Simulation summary

With MACE-MPA-0+D3(BJ) (machine-learned potential), we obtain for InGaP6O18 (P1) a bulk modulus of 55 GPa.

With MACE-MPA-0 (machine-learned potential), we obtain for InTe₅Tl (#82) a bulk modulus of 14 GPa.

With PET-OMAD-S (machine-learned potential), we obtain for zinc-blende SiGe (F-43m) a bulk modulus of 77 GPa.

With MACE-MPA-0 (machine-learned potential), we obtain for CdMgO₃Zn (#156) a bulk modulus of 103 GPa.

Calculations on CoFe₈Ni₇ (#10) with EAM (force field) yield a bulk modulus of 139 GPa.

With rigid-ion Morse (force field), we obtain for ordered Mg₀.₂₅Zn₀.₇₅GeO₃ (#5) a bulk modulus of 43 GPa.

With MACE-MPA-0 (machine-learned potential), we obtain for AlGa₅N₅P (#156) a bulk modulus of 130 GPa.

Calculations on SnBiSbTe4 (R3m) with DFT (LDA) yield a bulk modulus of 43 GPa.

Calculations on As₄Ga₆NP (#8) with PET-OMAD-S (machine-learned potential) yield a bulk modulus of 75 GPa.

Experiment gives SiC (F-43m) a bulk modulus of 210 GPa (cubic, polycrystal, 293 K). Calculations on 3C-silicon carbide (#216) with MEAM (force field) yield a bulk modulus of 230 GPa.

With PET-OMat-S (machine-learned potential), we obtain for AlGaPSb (Pm) a bulk modulus of 57 GPa.

With SevenNet-0 (machine-learned potential), we obtain for ordered Mg₀.₆Hg₀.₄S₀.₄Te₀.₆ (#8) a bulk modulus of 38 GPa.

With PBE+D3(BJ), we obtain for As₄Ge₃ (#215) a bulk modulus of 54 GPa.

Calculations on ordered CaHf₀.₂₅Zr₀.₇₅Te₃ (#2) with PET-MAD-S 1.6 (machine-learned potential) yield a bulk modulus of 44 GPa.

With DFT (PBEsol), we obtain for CsI₆PtRb (#216) a bulk modulus of 12 GPa.

With EAM (force field), we obtain for Co₃FePd₂ (#156) a bulk modulus of 172 GPa.

Measurements on Ba (Im-3m) find a bulk modulus of 10.5 GPa (isothermal). With PET-OMAD-S (machine-learned potential), we obtain for Ba (Im-3m) a bulk modulus of 7 GPa.

With MACE-MPA-0 (machine-learned potential), we obtain for ordered Hf₀.₅Ti₀.₅VO₄ (#6) a bulk modulus of 77 GPa.

Calculations on ordered MoTe₀.₅S₁.₅ (#8) with PET-OMat-S+D3(BJ) (machine-learned potential) yield a bulk modulus of 60 GPa.

With MACE-MPA-0 (machine-learned potential), we obtain for cubic antiperovskite OSnSr₃ a bulk modulus of 46 GPa.

With DFT (LDA), we obtain for InO₇ScSi₂ (#5) a bulk modulus of 174 GPa.

Calculations on Cl₆CsRbZr (#216) with PET-OMat-S (machine-learned potential) yield a bulk modulus of 11 GPa.

With MACE-MPA-0 (machine-learned potential), we obtain for In4Ga2Al2Sb3As5 (Amm2) a bulk modulus of 51 GPa.

Experiment gives AlP (F-43m) a bulk modulus of 95 GPa. Calculations on zinc blende aluminum phosphide with SevenNet-0 (machine-learned potential) yield a bulk modulus of 86 GPa.

Calculations on Cd₆S₅Se (#8) with MACE-MPA-0 (machine-learned potential) yield a bulk modulus of 49 GPa.

With SevenNet-0 (machine-learned potential), we obtain for CHfW (#156) a bulk modulus of 249 GPa.

With PBE+D3(BJ), we obtain for ordered InSe₀.₈₇₅S₀.₁₂₅ (#6) a bulk modulus of 27 GPa.

With SevenNet-l3i5 (machine-learned potential), we obtain for AsNb₆P₅ (#44) a bulk modulus of 182 GPa.

Calculations on AsBrW (#186) with PET-MAD-S 1.6+D3(BJ) (machine-learned potential) yield a bulk modulus of 50 GPa.

With PET-OMAD-S (machine-learned potential), we obtain for Au₅CuSn₆ (#148) a bulk modulus of 85 GPa.

Calculations on Ge4S2SeTe (Pm) with rVV10 yield a bulk modulus of 28 GPa.

Calculations on CoFeLi₂O₄ (#12) with MACE-MPA-0 (machine-learned potential) yield a bulk modulus of 99 GPa.